Simulation summary

We ran PBE on a sheet of PtTe2 and found that its in-plane ⟨Y2D⟩ is 60.35 N/m.
When a two-dimensional crystal of molybdenum diselenide is calculated with LDA, the in-plane ⟨Y2D⟩ is 118.8 N/m.
We ran PBEsol on a sheet of SnSSe and found that its in-plane ⟨Y2D⟩ is 65.09 N/m.
When a sheet of InGaTe3 is calculated with PBE, the in-plane ⟨Y2D⟩ is 47.47 N/m.
When a two-dimensional crystal of titanium diselenide is calculated with PET-OMat-S (machine-learned potential), the in-plane ⟨Y2D⟩ is 55.96 N/m.
We ran PET-OMAD-S (machine-learned potential) on a two-dimensional crystal of tungsten dioxide and found that its in-plane ⟨Y2D⟩ is 242.3 N/m.
When a two-dimensional crystal of platinum dioxide is calculated with PW91, the in-plane ⟨Y2D⟩ is 134.0 N/m.
We ran revPBE on a two-dimensional crystal of tungsten disulfide and found that its in-plane ⟨Y2D⟩ is 134.8 N/m.
We ran SevenNet-l3i5+D3(BJ) (machine-learned potential) on a two-dimensional crystal of ZnCdCl4 and found that its in-plane ⟨Y2D⟩ is 29.10 N/m.
We ran PBEsol on a two-dimensional crystal of platinum diselenide and found that its in-plane ⟨Y2D⟩ is 68.49 N/m.
We ran PBEsol on a sheet of Sb2SeTe2 and found that its in-plane ⟨Y2D⟩ is 64.62 N/m.
We ran PBEsol on a two-dimensional crystal of tin(II) iodide and found that its in-plane ⟨Y2D⟩ is 15.06 N/m.
When a two-dimensional crystal of Bi2BaTe4 is calculated with PBEsol, the in-plane ⟨Y2D⟩ is 56.65 N/m.
We ran PET-OMat-S (machine-learned potential) on a two-dimensional crystal of magnesium chloride and found that its in-plane ⟨Y2D⟩ is 35.90 N/m.
When a two-dimensional crystal of Sn2SSe is calculated with PBEsol (remark: doubtful), the in-plane ⟨Y2D⟩ is 37.50 N/m.
We ran r2SCAN on a two-dimensional crystal of TiSTe and found that its in-plane ⟨Y2D⟩ is 59.72 N/m.
When a sheet of As is calculated with r2SCAN, the in-plane ⟨Y2D⟩ is 58.97 N/m.
When a two-dimensional crystal of gallium telluride is calculated with LDA, the in-plane ⟨Y2D⟩ is 61.79 N/m.
When a two-dimensional crystal of antimony is calculated with PBEsol, the in-plane ⟨Y2D⟩ is 39.89 N/m.
We ran PBEsol on a two-dimensional crystal of SnZrHfSe6 and found that its in-plane ⟨Y2D⟩ is 52.04 N/m.
We ran r²SCAN+D3(BJ)-ATM on a two-dimensional crystal of aluminum nitride and found that its in-plane ⟨Y2D⟩ is 121.7 N/m.
We ran CHGNet 0.3.0 (machine-learned potential) on a sheet of ZrHfP2Cl2 and found that its in-plane ⟨Y2D⟩ is 37.02 N/m.
When a sheet of InS is calculated with PBE+D4, the in-plane ⟨Y2D⟩ is 54.84 N/m.
When a two-dimensional crystal of MoWTe4 is calculated with PET-OMat-S (machine-learned potential), the in-plane ⟨Y2D⟩ is 76.50 N/m.